{"compound": "β-Ga2O3", "system": "vacancy on the Ga sublattice next to a H interstitial, at the Ga site with 4 O neighbors (average distance 1.84 Å), spin moment 2 μB in the 0 charge state and 1 μB in the -1 charge state, with the 0 charge state in a metastable structure", "method": "HSE06", "remark": "one charge is never the lowest (negative U); the spin is unsure; such values missed their lab check", "lattice relaxation energy in charge state 0, starting from the relaxed structure of charge state -1 [eV]": 1.00, "SHR in charge state 0, from the geometry of charge state -1": 24, "ħω_eff, charge state q = 0, along the 0/-1 configuration coordinate [meV]": 34, "lattice relaxation energy in charge state -1, starting from the relaxed structure of charge state 0 [eV]": 1.52, "SHR in charge state -1, from the geometry of charge state 0": 36, "ħω_eff, charge state q = -1, along the 0/-1 configuration coordinate [meV]": 37}
{"compound": "4H-SiC(0001), with one OH on each top Si atom", "system": "ordered monolayer of the silanetriol C4H12O3Si (O-H* + R-Si(OH)3 → O-Si(OH)2R* + H2O, R = butyl), 3.49 molecules/nm², 2 per cell", "method": "r2SCAN+rVV10 on rev-vdW-DF2 geometries", "remark": "not checked against measurements; on the hexagonally stacked one of this polytype's two terraces; the silanes aren't cross-linked", "ΔE_rxn per molecule (vs uncoated surface + gas, negative if favourable) [eV]": -0.73}
{"compound": "first intermediate of Ti–O bond scission in Ti(OH)F2-OTi(OH)3 (TiO2 cluster model) by aqueous HF2⁻", "system": "3 further explicit waters, etchant at 1 mol/L, a path on which the metal first binds the new group; at this point: with the bond whole and a new group other than water on the metal", "method": "ωB97M-V/SMD//B3LYP-D4", "WBI of the Ti–O bond to the leaving group": 1.38, "central Ti atomic charge (IAO) [e]": 1.54, "q_IAO(leaving O) [e]": -0.70}
{"compound": "(0001)-oriented α-Al2O3 with its surface hydroxylated to 15.3 bridging OH per nm²", "system": "O atom (in C5CrO5; bonded to C; 2.7 Å above the adsorbate-free surface's top heavy atom; one of 4 alike) of the adsorbed product of the step Cr(CO)6 → Cr(CO)5* + CO, adsorption density 0.73 nm⁻²", "method": "HSE06 ΔSCF on r2SCAN+rVV10 geometries", "remark": "not checked against measurements; the product may have lower forms", "O 1s BE shift (reference: O attached to C in Cr(CO)6 vapor) [eV]": -2.04}
{"compound": "Si0.5Ge0.5(100), with OH on each dimer's Si and H on its Ge, on alternate sides of the row", "system": "O atom (in C5H2F6O2; bonded to C, and to Si of the surface; accepting an H bond from O) of reacted hexafluoroacetylacetone (enol) (inserted into a surface Ge-Si bond), coverage 0.82 per nm²", "method": "PBEsol ΔSCF on r2SCAN+rVV10 geometries", "remark": "its lab check passed, but had no case like this; one random arrangement of the alloy; other products may be lower", "O 1s binding energy (referenced to the vacuum level of the adsorbate-free surface, calibrated to one measured line) [eV]": 536.71}
{"compound": "reaction Hf(N(CH3)2)4(g) + 2 SiH4(g) → HfSi2(s) + 4 CH3NCH2(g) + 6 H2(g)", "method": "optB88-vdW//rev-vdW-DF2", "remark": "this method missed its lab check, putting depositions too far uphill", "reaction energy without zero-point or thermal corrections [eV]": 5.02, "free energy of reaction, ΔGr, at 200 °C and a partial pressure of 1 bar for each gas [eV]": -0.02, "free energy of reaction, ΔGr, at 300 °C and a partial pressure of 1 bar for each gas [eV]": -0.90, "free energy of reaction, ΔGr, at 400 °C and a partial pressure of 1 bar for each gas [eV]": -1.80}
{"compound": "initially bare rutile SnO2(110), after replacing 7.0 O per nm² by 2 F each", "system": "removal of one surface atom as SnF4(g), 1.29 nm² cell", "method": "RPBE//r2SCAN+rVV10", "remark": "not checked against measurements; a rebuilt layer, which a real surface needn't reach; an upper bound; sensitive to the slab's thickness", "energy cost of removal at the easiest site found, with any ligands abstracted from the surface [eV]": 0.75}
{"compound": "amorphous phase of In-Ga-Zn-O with 1:2:1 cation stoichiometry", "system": "O atom (bonded to 1 In, 1 Ga and 1 Zn; 3.60 Å from the defect) at interstitial H (charge -1; as a hydroxyl; nearest metals In at 2.7 Å, In at 2.9 Å, Ga at 3.1 Å, Ga at 3.2 Å and In at 3.2 Å)", "method": "LAK on r2SCAN geometries", "remark": "such values missed their lab check; a learned potential made the glass; metals trap two of the electrons, and in HSE06 such forms are almost never as stable as charge +1; includes a lasting rearrangement of the glass", "¹⁷O QCC (C_Q) [MHz]": 5.05}
{"compound": "tausonite (SrTiO3)", "system": "Pd on the Sr site", "method": "G0W0 from r2SCAN + r2SCAN relaxation energies", "remark": "less sure for a partly filled d or f shell; a charge may not be stable; the host's gap is unsure; a doubtful quasiparticle; not converged with the cell's size; not checked against measurements", "double acceptor level (1-/2-) above Ev [eV]": 3.22}
{"compound": "the aqueous equilibrium [Pt(C2H3O2)(H2O)3]⁺ ⇌ [Pt(C2H3O2)(OH)(H2O)2] + H⁺", "system": "ligand, in any protonation state: acetate", "method": "PBE0-D3(BJ)/SMD//B3LYP-D4 with no outer waters and a literature proton hydration energy", "remark": "the same calculation in ωB97M-V/SMD missed its lab check; the method's mean absolute error on like measurements is 4.1 log units", "negative base-10 logarithm of the acid dissociation constant at 25 °C": 3.3}
{"compound": "H transfer from adsorbed Ti(CH3)Cl3 to the surface, leaving adsorbed Ti(CH2)Cl3, on Si-terminated C54-TiSi2(111) already bearing 3.7 N(CH3)2 per square nanometer", "system": "1.36 nm² of surface per periodic cell", "method": "harmonic transition-state theory on r2SCAN+rVV10//rev-vdW-DF2", "remark": "the same calculation in rev-vdW-DF2 missed its lab check on clean surfaces' barriers; the barrier may be far too high, as the path may not begin at the reactant's lowest pose; may be too fast, as any rise to the separated fragments isn't counted", "log10 of the forward rate constant in s⁻¹ at 200 °C": -1.6, "log10 of the forward rate constant in s⁻¹ at 300 °C": 0.6, "log10 of the forward rate constant in s⁻¹ at 400 °C": 2.1, "base-10 logarithm of the reaction probability per incident gas molecule at 300 °C, if not blocked by the layer": -10.6}
{"compound": "bixbyite In2O3", "space_group": "No. 206", "system": "Te on the O site, μ_tot(q = +3) = 1 μB, μ_tot(q = +2) = 0 μB, q = +3 in a metastable atomic configuration", "method": "HISS", "remark": "it has rearranged away from the named sites; one charge is never the lowest (negative U)", "ΔQ in the one-dimensional configuration coordinate diagram (+3/+2) [amu^½ Å]": 9.80, "max. atomic displacement, +3/+2 [angstrom]": 0.65}
{"compound": "the gas-phase protolysis Ta(CH3)3Cl2 + HCOOH → Ta(HCOO)(CH3)2Cl2 + CH4", "method": "ωB97X-D3(BJ)", "entropy of reaction at 298 K and 1 bar [J/(mol K)]": -25.5, "ΔZPE_rxn [kJ/mol]": -1.0}
{"compound": "bare m-HfO2(-111) surface", "system": "Hf atom (in C4H12HfN2; bonded to 2 N, and to 3 O of the surface) of the adsorbed product of the step Hf(NMe2)3* → Hf(NMe2)2* + NMe2* (earlier: Hf(NMe2)4 dissociates at its bond to NMe2), adsorption density 0.76 nm⁻²", "method": "r2SCAN on r2SCAN+rVV10 geometries", "remark": "the product may have lower forms", "Hf Bader charge (ground state) [e]": 2.43, "final-state Bader charge of Hf, including the core-hole charge [e]": 2.49, "number of electrons gained by the adsorbate on core-hole formation from Bader analysis, which overestimates the charge transfer": 0.46}
{"compound": "GaN", "system": "Mn on the Ga site next to S on the N site, μ_tot(q = +1) = 4 μB, μ_tot(q = 0) = 5 μB, q = +1 in a metastable atomic configuration", "method": "HISS + one-dimensional multiphonon theory with HSE06 coupling", "remark": "such values missed their lab check badly, and real capture can be far faster", "hole capture cross-section σp at 300 K via direct multiphonon emission, defect charge q = 0 before capture [cm²]": 1.8e-15}
{"compound": "amorphous InGaO_x (In/Ga = 1/2)", "system": "In atom (bonded to 6 O; 3.25 Å from the defect) at an O vacancy holding one H (charge -1; as H on metal; the missing O was bonded to 1 In and 3 Ga; nearest metals Ga at 1.7 Å, Ga at 1.9 Å, Ga at 2.2 Å, In at 2.5 Å and Ga at 3.4 Å)", "method": "HSE06 on r2SCAN geometries", "remark": "such values missed their lab check, which had only other elements; a learned potential made the glass; it may ionize in a larger cell; metals trap two of the electrons, and in HSE06 such forms are almost never as stable as charge +1", "¹¹⁵In nuclear quadrupole coupling constant (C_Q) [MHz]": -179}
{"compound": "WO3", "space_group": "P21/c", "system": "interstitial Pd", "method": "G0W0 from r2SCAN + r2SCAN relaxation energies", "remark": "a lower state may be missing; less sure for a partly filled d or f shell; a charge may not be stable; the host's gap is unsure; not converged with the cell's size; not checked against measurements", "transition level (4+/3+) above Ev [eV]": 1.65, "triple donor level (3+/2+) above Ev [eV]": 1.73}
{"compound": "gaseous SiH(OMe)", "system": "name: hydrido(methoxo)silicon", "method": "G0W0@ωB97X-D3(BJ)//ωB97X-D3(BJ)", "negative of the energy of occupied level 1 relative to vacuum, counted from the highest, degenerate levels grouped [eV]": 9.1, "negative of the energy of occupied level 2 relative to vacuum, counted from the highest, degenerate levels grouped [eV]": 11.9, "negative of the energy of occupied level 3 relative to vacuum, counted from the highest, degenerate levels grouped [eV]": 14.4, "negative of the energy of occupied level 4 relative to vacuum, counted from the highest, degenerate levels grouped [eV]": 16.0, "negative of the energy of occupied level 5 relative to vacuum, counted from the highest, degenerate levels grouped [eV]": 16.1, "negative of the energy of occupied level 6 relative to vacuum, counted from the highest, degenerate levels grouped [eV]": 17.9}
{"compound": "the reaction Ni(CH2CHCH2)2* → Ni(CH2CHCH2)(CH2CCH2)* + H* on Ni-terminated δ-Ni2Si(100) (axes b < a < c) precovered with 6.7 CH3 per nm²", "system": "1.05 nm² cell", "method": "RPBE//rev-vdW-DF2", "remark": "the layer rearranges into a higher form than its reference, and a lower one may exist; it binds differently on the clean surface", "ΔΔE_TS (covered − clean, each vs. gas phase) [eV]": 2.41}
{"compound": "pristine Mo(110)", "system": "band of the symmetric C-H stretch of CH3 bonded to three Mo (one mode per cell) at the reacting site after the step AlMe2(OiPr) → AlMe(OiPr)* + Me*, cell covering 1.1 square nanometres", "method": "rev-vdW-DF2", "remark": "not checked against measurements; the product may have lower forms", "IR intensity per cell from the dynamic dipole normal to the surface [km/mol]": 0.5}
{"compound": "the gas-phase oxidative addition Mo(CO)5 + HBr → MoHBr(CO)5", "method": "ωB97X-D3(BJ)", "remark": "the path may end in a higher isomer of the product", "partial charge on the product's molybdenum atom (Hirshfeld scheme) [e]": 0.24}
{"compound": "α-cristobalite SiO2(101) surface with 4.9 single silanol groups per nm²", "system": "band of the O-H stretch of hydrogen-bonded OH bonded to Hf (one mode per cell) at the reacting site after the step O-Hf(C5H5)(NMe2)(OH)* + H2O → O-Hf(C5H5)(OH)2* + HNMe2 (earlier: HfCp(NMe2)3 binds at O-H and loses NMe2 as HNMe2, then H2O replaces the grafted group's NMe2 with OH, releasing HNMe2), cell covering 1.6 square nanometres", "method": "r2SCAN+rVV10", "remark": "such values missed their lab check in r2SCAN+rVV10; the product may have lower forms; rough for a hydrogen-bonded group", "anharmonic vibrational frequency in the Morse approximation [cm⁻¹]": 3458}
{"compound": "InGaAs2", "system": "recoiling As atom, CuAu-ordered zinc blende structure, bonded to 2 Ga and 2 In, 144-atom cell at 0 K, kicked about 3° off [1-11], 5° from pointing at a bonded neighbour, on a line that passes 0.2 Å from the Ga atom 2.5 Å ahead, one trajectory after a recoil of 9.95 eV", "method": "r2SCAN molecular dynamics", "time to peak potential energy [fs]": 234.6, "displacement of the primary knock-on atom from its lattice site at maximum potential energy [angstrom]": 0.29, "As–As distance of closest approach in the simulation cell [angstrom]": 3.13, "d_min(As–Ga) reached in the cell [angstrom]": 1.78, "d_min(As–In) reached in the cell [angstrom]": 2.25, "Ga–Ga distance of closest approach in the simulation cell [angstrom]": 2.60}
{"compound": "single interstitial Mg atom in a-Ta3N5", "system": "defect charge +2, ensemble average over cells", "method": "r2SCAN", "remark": "a learned potential made the glass", "Bader charge of Mg in the initial state of the migration [e]": 1.73, "total spin magnetic moment at the initial NEB endpoint [μ_B]": 0.0, "nearest-neighbor distance of Mg in the initial state of migration [angstrom]": 2.13, "elastic strain energy of the glass network at the start of migration [eV]": 0.99}
{"compound": "gaseous AlMe(OiPr)", "system": "name: isopropoxo(methyl)aluminium", "method": "G0W0@ωB97X-D3(BJ)//ωB97X-D3(BJ)", "remark": "not checked against measurements", "negative of the energy of occupied level 7 relative to vacuum, counted from the highest, degenerate levels grouped [eV]": 12.8, "negative of the energy of occupied level 8 relative to vacuum, counted from the highest, degenerate levels grouped [eV]": 13.1, "negative of the energy of occupied level 9 relative to vacuum, counted from the highest, degenerate levels grouped [eV]": 13.6, "negative of the energy of occupied level 10 relative to vacuum, counted from the highest, degenerate levels grouped [eV]": 13.9, "negative of the energy of occupied level 11 relative to vacuum, counted from the highest, degenerate levels grouped [eV]": 14.8, "negative of the energy of occupied level 12 relative to vacuum, counted from the highest, degenerate levels grouped [eV]": 15.4}
{"compound": "bare RuO2(110)", "system": "ordered monolayer of the thiol C4H10S (R-SH → RS* + H*, R = butyl, H* on a surface anion), 2.55 molecules per nm², 1 per cell", "method": "rev-vdW-DF2", "remark": "not checked against measurements; r2SCAN+rVV10's magnetism here may be an artefact", "work function of the unfunctionalized surface [eV]": 5.67}
{"compound": "Ta2N", "space_group": "No. 164", "method": "PBEsol + non-self-consistent spin-orbit coupling on rescaled r2SCAN geometries", "remark": "not checked against measurements", "bulk ballistic conductance per unit area along [0001] at 300 K [×10¹⁵ S/m²]": 0.859}
{"compound": "thermal ALD of W on W(110) using WO2Cl2 and B2H6", "system": "doses: 10 Pa for 2 s then 100 Pa for 10 s, with 5 s purges", "method": "a mean-field microkinetic model on RPBE//rev-vdW-DF2 (worse than guessing on published processes)", "remark": "this model missed its lab check; saturation is unsure, as dense layers rebuild the surface; no growth of W, with solid B favoured; that may be false, as this functional puts deposition too far uphill", "net GPC (W, 200 °C) [atoms/nm²]": 0.00, "net GPC (W, 300 °C) [atoms/nm²]": 0.00, "net GPC (W, 400 °C) [atoms/nm²]": 0.00}
{"compound": "C-type Y2O3", "system": "vanadium on the Y site, charge +2, on the Y site with 6 O at 2.25 to 2.33 Å, atom: O with 1 V at 1.77 Å and 3 Y at 2.49 to 2.55 Å, 1.8 Å from the defect", "method": "HSE06 ΔSCF on r2SCAN geometries", "remark": "such values missed their lab check", "change in oxygen 1s binding energy from its perfect-crystal value [eV]": 1.78}
{"compound": "lone Hf adatom at a step of Ir(100) whose edge runs along a close-packed row", "method": "PBEsol", "adsorption energy difference between the foot of the step and the terrace (step minus terrace, negative if the step is favored) [eV]": -0.444}
{"compound": "reactant complex of the gas-phase abstraction Rh(EtCp)(CO)2 + H → Rh(cyclo[C(CH2CH2)CHCHCHCH])(CO)2 + H2", "system": "doublet state", "method": "PBE0-D3(BJ)//ωB97X-D3(BJ)", "remark": "not checked against measurements", "enthalpy relative to the separated reactants at 298 K [kJ/mol]": -102.3}
{"compound": "amorphous GaZnO_x (Ga/Zn = 2/1)", "system": "Ga atom (bonded to 4 O; 3.97 Å from the defect) at interstitial H (charge -1; as H on metal; nearest metals Zn at 1.7 Å, Ga at 1.7 Å, Ga at 3.2 Å, Ga at 3.3 Å and Ga at 3.4 Å)", "method": "r2SCAN", "remark": "such values missed their lab check; a learned potential made the glass; usually not the lowest form at this charge; includes a lasting rearrangement of the glass", "quadrupole interaction constant C_Q of the ⁷¹Ga nucleus [MHz]": 23.9, "asymmetry parameter η of the electric field gradient tensor": 0.47}